{"compound": "ZrWS4", "space_group": "P-6m2, No. 187", "method": "GFN1-xTB (tight binding)", "remark": "doubtful: it relaxed to a cell whose proportions differ from the given one's by over 8%", "bulk modulus B [GPa]": 58}
{"compound": "Ag", "method": "PBEsol", "bulk modulus B [GPa]": 119, "measured": "bulk modulus = 103.6 GPa"}
{"compound": "In4GeO8", "space_group": "C2/m, No. 12", "method": "MACE-MPA-0 (machine-learned potential)", "bulk modulus B [GPa]": 76}
{"compound": "YScGaN3", "space_group": "P3m1", "method": "PBEsol", "bulk modulus B [GPa]": 195}
{"compound": "MgCo2O4", "space_group": "Fd-3m", "system": "started as Fd-3m", "method": "r2SCAN", "bulk modulus B [GPa]": 216}
{"compound": "AuCu3-type YSn3", "system": "cell parameters taken from YIn3", "method": "r2SCAN", "bulk modulus B [GPa]": 79}
{"compound": "ZrNi3", "space_group": "Pm-3m, No. 221", "method": "PBEsol", "bulk modulus B [GPa]": 192}
{"compound": "InAlO3", "space_group": "R3m, No. 160", "method": "SevenNet-0 (machine-learned potential)", "bulk modulus B [GPa]": 179}